Simulation summary

crystal	symmetry	method	heat of formation [eV atom⁻¹]
CsF₈Pu₂	No. 12	r2SCAN+U	-3.9
La2Ir3Al9	Cmcm	r2SCAN	-0.9
F₈MgMn₂Pb	No. 65	r2SCAN+U	-3.0
TaTi₂W₆	No. 12	r2SCAN	-0.1